DFT results

TiVMo2O6 (space group R3), +2.4% biaxial strain in the (0001) plane by DFT-PBEsol (remark: doubtful: it relaxed to a cell whose proportions differ from the given one's by over 8%) -> density of states within about 0.2 eV of the Fermi level 0.485 states/eV per atom, spin polarisation near the Fermi level -45.21 %, largest spin moment on one atom 1.107 μB, energy relative to the unstrained cell 7.782 meV/atom, mean in-plane stress, positive in tension 4.997 GPa
Ni2CuIn (space group Fm-3m) by DFT (LDA) -> density of states within about 0.2 eV of the Fermi level 0.565 states/eV per atom, mean Fermi velocity 5.335 10⁵ m/s, energy relative to the I4/mmm structure 23.10 meV/atom
Ga2Ir2La (space group I4/mmm, #139) by PBEsol+U+SOC -> density of states within about 0.2 eV of the Fermi level 0.488 states/eV per atom
W3Nb2TaC3 (space group P3m1, #156) by HSEsol -> density of states within about 0.2 eV of the Fermi level 0.284 states/eV per atom
Cr2HfSiC4 (space group P3m1, #156) by WC (remark: doubtful: the average over energy may be far from the value at the Fermi level itself, and can even change the other way) -> density of states within about 0.2 eV of the Fermi level 0.444 states/eV per atom
NbMoVC3 (space group Imm2, #44) by HISS+SOC -> density of states within about 0.2 eV of the Fermi level 0.398 states/eV per atom
RuCaBa2Se6 (space group I4/m, #87) by DFT-PBEsol -> density of states within about 0.2 eV of the Fermi level 0.750 states/eV per atom, spin polarisation near the Fermi level -7.66 %, shear modulus (Hill average) 13.80 GPa, Young's modulus (Hill average) 38.13 GPa, elastic constant C11 83.20 GPa, elastic constant C12 64.61 GPa
AlNiP (space group F-43m, #216) by SOGGA11 -> density of states within about 0.2 eV of the Fermi level 0.212 states/eV per atom, mean Fermi velocity 4.771 10⁵ m/s, shear modulus (Hill average) 29.77 GPa, Young's modulus (Hill average) 82.32 GPa, elastic constant C11 135.9 GPa, elastic constant C12 107.2 GPa
Ta2Si3C4Ge (space group I-4m2), -4.5% biaxial strain in the (110) plane by optB88-vdW -> density of states within about 0.2 eV of the Fermi level 0.540 states/eV per atom
MoNbSi (space group P-62m, #189) by AM05 -> density of states within about 0.2 eV of the Fermi level 0.387 states/eV per atom
Ni3FeB2 (space group Fmm2, #42) by AM05 (remark: not the ground state) -> density of states within about 0.2 eV of the Fermi level 0.813 states/eV per atom, spin polarisation near the Fermi level -29.60 %, largest spin moment on one atom 1.859 μB
SnHfScN (space group P-3m1, #164) by rev-vdW-DF2 -> density of states within about 0.2 eV of the Fermi level 0.325 states/eV per atom
orthorhombic PdSi, -3.6% (100) biaxial strain, out-of-plane dimension fixed by r2SCAN-L -> density of states within about 0.2 eV of the Fermi level 0.273 states/eV per atom, energy relative to the unstrained cell 46.51 meV/atom, mean in-plane stress, positive in tension -14.86 GPa
ordered Mo0.25W0.75 (space group Immm, #71), using the TaW3 cell parameters by DFT-PBEsol -> density of states within about 0.2 eV of the Fermi level 0.498 states/eV per atom, mean Fermi velocity 7.095 10⁵ m/s
Cu2LaBaSb2 (space group P-3m1, #164) by DFT-PBEsol -> density of states within about 0.2 eV of the Fermi level 0.595 states/eV per atom, shear modulus (Hill average) 37.09 GPa, Young's modulus (Hill average) 93.25 GPa, elastic constant C11 128.7 GPa, elastic constant C12 45.36 GPa, elastic constant C13 39.19 GPa
NiPtSi (space group P3m1, #156), under uniaxial strain of +1.2% in the [1-100] direction by r2SCAN+SOC -> density of states within about 0.2 eV of the Fermi level 0.377 states/eV per atom, energy relative to the unstrained cell 1.134 meV/atom, uniaxial stress, positive in tension 2.275 GPa
CoPt2Sn (space group P4/mmm) by PBEsol+SOC (remark: not the ground state) -> density of states within about 0.2 eV of the Fermi level 0.803 states/eV per atom, largest spin moment on one atom 1.055 μB, largest orbital moment on one atom, in size 0.085 μB